Calculated properties

Crystal; Symmetry; System; Functional; Remark; Result
CHC/Mo(110); -; supercell area of 1.12 nm²; rev-vdW-DF2; -; "φ (coverage 3.6 nm⁻²) 4.49 eV; mean Bader partial charge summed over each adsorbate, at 3.6 adsorbates per square nanometer -1.31 e; φ (coverage 4.5 nm⁻²) 4.43 eV; mean Bader partial charge summed over each adsorbate, at 4.5 adsorbates per square nanometer -1.27 e; φ (coverage 5.3 nm⁻²) 4.37 eV; mean Bader partial charge summed over each adsorbate, at 5.3 adsorbates per square nanometer -1.24 e"
alpha-quartz SiO2; P3221; B on Si's site next to P on Si's site, charge +1, C1 symmetry, local vibrational mode: the 2nd highest of 2, in a phonon gap; r²SCAN; its lab check passed, but had no case like this; "isotopic shift Δν in the harmonic approximation (¹⁰B relative to ¹¹B at the B atom of the defect) 3.1 cm^-1; ¹⁶O → ¹⁸O isotope shift of the harmonic frequency for an O atom 1.45 Å from the defect B atom -35.8 cm^-1"
an extra Cu atom in organosilicate glass (SiCOH) with one methyl group to three Si; -; charge +2, Fermi level at mid-gap, mean over cells' lowest sites; HSE06 on r2SCAN geometries; "not checked against measurements; the glass is a bond-switching model"; E_sol (ref. free Cu atom) 1.54 eV
Ru; P63/mmc; interstitial Cl, another low site, Cl next to 4 Ru, 1.50 Å from the nearest ideal Ru site; PBEsol on rescaled r2SCAN geometries; "not checked against measurements; the small cell strains the interstitial, raising its energy"; relative energy E_rel with respect to the site most favoured by r2SCAN (Cl with 6 neighbouring Ru, no zero-point correction) 0.18 eV
the second intermediate in the aqueous cleavage of the Si-N bond of Si(NH2)(OH)2-NHSiH3 (a cluster model of silicon nitride) by HF2⁻; -; "3 further explicit waters, etchant at 1 mol/L, associative path; at this point: adduct"; B3LYP-D4/C-PCM; -; "Si(central)–N(leaving) bond length 1.975 angstrom; Si-F bond length (entering group) 1.654 angstrom; angle between the newly bound group and the leaving group at the reaction center 87 °"
vacant O site in amorphous In–Ga–Zn oxide (In:Ga:Zn = 4:2:3); -; E_F = E_CBM, μ = ½E(O2); DD-PBE0; "a learned potential made the glass; not checked against measurements"; "inter-sample standard deviation of the defect formation energy at its most stable site, charge +2 0.12 eV; inter-sample standard deviation of the defect formation energy at its most stable site, charge 0 0.24 eV"
reaction Mo(Cp)* + H* → Mo* + CpH* on Si-terminated hexagonal MoSi2(10-11); -; -; optB88-vdW//rev-vdW-DF2; "the same calculation in rev-vdW-DF2 missed its lab check; only an estimate, as no saddle converged"; energy barrier measured from the isolated adsorbed reactants 3.01 eV
adsorbed magnesium cluster of 2 atoms on single-layer WSe2; -; lowest-lying isomer found, unreacted with the support; HSE06+D3(BJ)//r2SCAN+rVV10; the same calculation in r2SCAN+rVV10 missed its lab check; mean adsorption energy per atom relative to free atoms (positive = exothermic) 0.57 eV
reaction EtCpH* → (EtCp)* + H* on Ru/Si-terminated CsCl-type RuSi(110); -; EtCpH: 1-ethylcyclopentadiene; RPBE//rev-vdW-DF2; the reactant is unbound in this method, so this means little; E_a from the adsorbed reactant 0.87 eV
initially clean rutile SnO2(110) with 7.0 O atoms per nm² each replaced by 2 Cl atoms; -; reaction O(surface) + Cl2(g) → 2 Cl(surface) + 1/2 O2(g), 1.29 nm² supercell; HSE06//r2SCAN+rVV10; "not checked against measurements; a rebuilt layer, which a real surface needn't reach; sensitive to the slab's thickness"; average reaction energy from zero to this coverage -0.04 eV
Cd-doped m-Hf0.5Zr0.5O2 (P21/c), 9.38 cat% Cd, with 4.69% compensating O vacancies; -; cell and ions relaxed to zero stress, single Zr15Hf14Cd3O61 SQS cell; PBEsol; not checked against measurements; "short lattice constant of the pseudocubic cell 5.146 angstrom; b_pc (a_pc ≤ b_pc ≤ c_pc) 5.168 angstrom; longest pseudocubic lattice parameter 5.299 angstrom"
surface reaction HF(ads) → F(ads) + H(ads) on Ir(211); -; -; rev-vdW-DF2; this method missed its lab check; "E_a from the adsorbed reactant 0.32 eV; transition-state energy relative to the gas-phase reactant 0.04 eV"
amorphous In-Zn-O with In:Zn = 5:1; -; O atom (bonded to 3 In at 2.05 to 2.17 Å), undefected host, quenched structure no. 2; HSE06 on r2SCAN geometries; "such values missed their lab check; a learned potential made the glass"; ¹⁷O quadrupole coupling C_Q (eQV_zz/h) 5.52 MHz
low-density amorphous InGaZnO4 (5.53 g/cm³); -; "O atom (bonded to 1 Ga and 3 Zn; 3.51 Å from the defect) at an O vacancy holding one H (charge -1; as H on metal; the missing O was bonded to 1 In, 1 Ga and 1 Zn; nearest metals Ga at 1.8 Å, Zn at 1.9 Å, In at 2.6 Å, Ga at 2.8 Å and Ga at 3.4 Å)"; LAK on r2SCAN geometries; "such values missed their lab check; a learned potential made the glass; metals trap two of the electrons, and in HSE06 such forms are almost never as stable as charge +1"; ¹⁷O quadrupole coupling C_Q (eQV_zz/h) -4.10 MHz
nucleophilic cleavage of the Si–O bond in Si(OH)3-OH by aqueous F⁻; -; associative pathway, 3 additional explicit waters, etchant concentration 1 mol/L; ωB97M-V/SMD//B3LYP-D4; this method missed its lab check; "gas-phase electronic energy component of the Gibbs free energy of activation at 25 °C -48.6 kJ/mol; ΔΔG‡_solv (continuum model, 25 °C) 49.9 kJ/mol; ΔZPE term of the free-energy barrier ΔG‡ at 25 °C 11.5 kJ/mol; thermal enthalpy correction to ΔG‡ (excluding ZPE) at 25 °C -8.3 kJ/mol; −TΔS contribution to ΔG‡ at 25 °C 71.1 kJ/mol"
O* on Si-terminated CoSi2(111) with SiCl* preadsorbed at a coverage of 5.4 nm⁻²; -; supercell area of 1.12 nm²; r2SCAN+rVV10//rev-vdW-DF2; the same calculation in rev-vdW-DF2 missed its lab check on clean surfaces; "E_form using H2O gas and H2 gas as references -0.11 eV; coverage-induced change in adsorption energy from the clean surface (positive if weaker) 0.02 eV"
bare Pt(111); -; inhibitor layer of ethanol (bound by EtOH → C2H5O* + ½ H2), 1.67 nm² cell; RPBE//r2SCAN+rVV10; r2SCAN+rVV10 missed its lab check on layers' densities and losses; "reaction energy per added molecule from 0 to 0.6 per nm² 0.30 eV; reaction energy per added molecule from 0.6 to 1.2 per nm² 0.25 eV; reaction energy per added molecule from 1.2 to 1.8 per nm² 0.22 eV; reaction energy per added molecule from 1.8 to 2.4 per nm² 0.60 eV; reaction energy per added molecule from 2.4 to 3 per nm² 0.41 eV; reaction energy per added molecule from 3 to 3.6 per nm² 0.64 eV"
thermal ALD of TiAl on Al-terminated γ-TiAl(110) from TiCl4, then Al(CH3CH(CH2)CH3)3; -; doses: 10 Pa for 2 s then 100 Pa for 10 s, with 5 s purges; a mean-field microkinetic model on optB88-vdW//rev-vdW-DF2 (worse than guessing on published processes); "this model missed its lab check; saturation is unsure, as dense layers rebuild the surface; etching, with solid C favoured; that may be false, as this functional puts deposition too far uphill; the amount may depend on the film's assumed reach; the co-reactant alone keeps depositing its own metal"; "net growth per cycle (GPC) of Al at 400 °C -4.7 atoms/nm²; net growth per cycle (GPC) of Ti at 400 °C -4.7 atoms/nm²"
zirconium(IV) silicate (ZrSiO4); I41/amd, #141; Br substitutional on O; HSE06; "the host's gap may be too narrow; this method missed its lab check"; "(1-/1+) transition level above the valence band 4.90 eV; (1-/1+) transition level below the conduction band 1.55 eV"
rutile TiO2 (110) surface after fluorination (5.2 × 10¹⁴ terminal and 5.2 × 10¹⁴ bridging F atoms/cm²); -; -; PBEsol ΔSCF on r2SCAN+rVV10 geometries; "its lab check passed, but had no case like this; one of several forms of this termination; the surface is metastable, as it has a lower form"; interior O 1s BE (depth ≈ 5 Å, vs. E_vac, one-point calibration to experiment) 537.04 eV
amorphous In-Ga-Zn oxide (In:Ga:Zn = 3:1:2); -; "Zn atom (bonded to 4 O; 2.29 Å from the defect) at an O vacancy holding one H (charge +1; as H on metal; the missing O was bonded to 1 In and 3 Zn; nearest metals Zn at 2.0 Å, In at 2.1 Å, Zn at 2.4 Å, Zn at 2.5 Å and Zn at 3.4 Å)"; r²SCAN; "such values missed their lab check; a learned potential made the glass"; "C_Q (e²qQ/h) of ⁶⁷Zn 35.8 MHz; η_Q 0.67"
amorphous Ga2O3 (a-Ga2O3); -; "Ga atom (bonded to 5 O; 3.26 Å from the defect) at interstitial H (charge +1; as a hydroxyl; nearest metals Ga at 2.3 Å, Ga at 2.4 Å, Ga at 2.5 Å, Ga at 2.7 Å and Ga at 3.1 Å)"; r²SCAN; "such values missed their lab check; a learned potential made the glass"; "nuclear quadrupole coupling constant C_Q of ⁷¹Ga -7.1 MHz; η_Q 0.70"
Lu-doped polar orthorhombic Hf0.5Zr0.5O2 (Pca2₁) with Lu on 6.25% of cation sites and charge-compensating vacancies on 1.56% of O sites; -; (001) film, +2% biaxial strain, one Hf15Zr15Lu2O63 SQS; PBEsol; not checked against measurements; "average clamped static dielectric constant 26.3; clamped out-of-plane dielectric constant of the film (static) 26.8; one third of the trace of the optical dielectric tensor 5.24; ε_a at fixed strain (static, long axis) 22.4; static dielectric constant along b at fixed strain 29.7; ε_c at fixed strain (static, polar axis) 26.8"
amorphous In-Ga-Zn oxide (In:Ga:Zn = 2:1:2); -; "O atom (neighbours Zn at 1.92 Å (which has 4 O), Zn at 1.94 Å (4 O), In at 2.01 Å (4 O); 3.12 Å from the defect) at an O vacancy (charge +2; the missing O was bonded to 3 In; nearest metals In at 2.5 Å, In at 2.5 Å, In at 2.5 Å, In at 3.3 Å and Zn at 3.4 Å), 1 eV broadening, energy scale calibrated to ZnO's measured peak"; r2SCAN with a full core hole; "such values missed their lab check; a learned potential made the glass; includes a lasting rearrangement of the glass"; "O K-edge onset energy (σ = 0.25 Mb) 530.20 eV; O K-edge XAS intensity-weighted average energy (IWAE, 528–548 eV) 538.24 eV; O K-edge XAS peak position (1st of 2 peaks) 530.6 eV; energy position of oxygen K-edge XANES peak 2 of 2 537.0 eV"
Pd5AgP; P4/mmm, #123; relaxed using the r2SCAN functional; r2SCAN + Boltzmann transport with a constant mean free path; not checked against measurements; "orbital magnetoresistance with the field perpendicular to the current (three-axis average, field × mean free path = 100 T nm) 1.4 %; orbital magnetoresistance with the field perpendicular to the current (three-axis average, field × mean free path = 1000 T nm) 54 %; three-axis-averaged longitudinal orbital magnetoresistance at Bλ = 100 T·nm 0.37 %; three-axis-averaged longitudinal orbital magnetoresistance at Bλ = 1000 T·nm 8.4 %"
SrRuO3/t-BaTiO3 (P4mm)/SrRuO3 (001) junction with RuO2-terminated electrodes at zero bias (short circuit); -; 21 cation planes thick, ending in BaO, cubic perovskite SrRuO3 strained to fit the film, abrupt single-domain model, at the interface that the polarization points toward; r2SCAN+rVV10; not checked against measurements; "Ba(film)–Ru(electrode) contacts per unit interface area 25.4 per nm²; length of the shortest contact between barium in the film and ruthenium in the electrode 3.41 angstrom; avg. contact length, film Ba to electrode Ru 3.41 angstrom; Ba(film)–Sr(electrode) contacts per unit interface area 6.4 per nm²; length of the shortest contact between barium in the film and strontium in the electrode 3.93 angstrom; avg. contact length, film Ba to electrode Sr 3.93 angstrom"
zinc-blende InAs; F-43m; P on As's site, neutral; r²SCAN; the host's gap nearly or wholly closes in this functional; on-site IFC of P (isotropic) 9.6 eV/Å²
pair of neutral Zr and Au atoms in vacuum; -; lowest electronic state found, relative to the separated-atom limit; scalar-relativistic LDA; not checked against measurements; "E_int at R = 1.4 Å 37.83 eV; E_int at R = 1.5 Å 23.02 eV; E_int at R = 1.6 Å 13.43 eV; E_int at R = 1.8 Å 3.056 eV; E_int at R = 2 Å -1.438 eV; E_int at R = 2.2 Å -3.272 eV"
gas-phase reaction WEt6 → WEt5 + Et; -; -; a collision-limit estimate on PBE0-D3(BJ); not checked against measurements; "log10(k∞,max/s⁻¹) at 200 °C 9.8; log10(k∞,max/s⁻¹) at 300 °C 11.9"
O vacancy near the interface of amorphous SiO2 on monolayer MoS2; -; 2.5 Å into the amorphous SiO2 from interface 1, total charge 0, reaction: Si-Si + HF → Si-F + H-Si; HISS; "one path at one site in one model; not checked against measurements"; "initial-state energy on the reaction path, measured from the bare neutral site and isolated HF -0.25 eV; saddle-point energy relative to the neutral site and HF at infinite separation 0.91 eV; energy of the final state with respect to the neutral site plus free HF -3.10 eV"
unsupported (001) nanosheet comprising 2 cationic layers of orthorhombic Pca21-ZrO2; -; bulk polarization along c, both surfaces with 2 H2O adsorbed apiece per 27 Å² cell, surface polarity assigned as cleaved; LDA on r2SCAN+rVV10 geometries; "not checked against measurements; the film left that phase as it relaxed, and what it became depends on the search"; "surface excess energy per unit area relative to the parent crystal and gaseous H2O at 0 K, averaged over both sides -0.572 J/m^2; E − E_ref (ref.: bulk monoclinic P21/c with isolated H2O at 0 K) -436.1 meV per cation"
SiCl3OCH3* → CH3O* + SiCl3* on Si-terminated TaSi2(10-12); -; -; harmonic transition-state theory on r2SCAN+rVV10//rev-vdW-DF2; "the same calculation in rev-vdW-DF2 missed its lab check on barriers; DFT didn't follow the whole path"; "decadic logarithm of the forward rate coefficient in s⁻¹ at 200 °C 6.2; decadic logarithm of the forward rate coefficient in s⁻¹ at 300 °C 7.0; decadic logarithm of the forward rate coefficient in s⁻¹ at 400 °C 7.6; base-10 logarithm of the per-site reverse rate constant in s⁻¹ at 300 °C and unit coverages 0.5; log10 of the reactive sticking coefficient at 300 °C -5.8"